{"compound": "rearranged form of bare β-Si3N4(0001)", "system": "one impact of a neutral 50 eV Ar atom, incident along the normal, on a line that passes 0.67 Å from N 0.5 Å below the top and 1.64 Å from Si 0.9 Å below the top, slab at 0 K, depths below the host's highest atom, negative above it", "method": "r2SCAN molecular dynamics", "remark": "one trajectory, not a mean", "increase in potential energy at t = 0.8 fs [eV]": 0.00, "increase in potential energy at t = 5 fs [eV]": 0.23, "increase in potential energy at t = 9.2 fs [eV]": 2.13, "increase in potential energy at t = 13.6 fs [eV]": 9.83, "increase in potential energy at t = 18.7 fs [eV]": 16.66, "increase in potential energy at t = 24.7 fs [eV]": 18.50}
{"compound": "bare bixbyite Y2O3(111)", "system": "C atom (in C2H5S; bonded to 2 H, C and S) of reacted EtSH (split into C2H5S (on Y) and H (on O)), coverage 0.52 per nm²", "method": "r2SCAN on r2SCAN+rVV10 geometries", "remark": "other products may be lower", "C Bader charge (ground state) [e]": -0.02, "Bader charge of C with the core hole (hole charge included) [e]": -1.06, "core-hole-induced increase in the adsorbate's Bader electron count (overestimates CT)": 0.18}